Computed values

Al(111) with 25% of its top-layer atoms replaced by Ir
functional: r²SCAN+rVV10
remark: the added element's arrangement is assumed
vacuum work function: 4.21 eV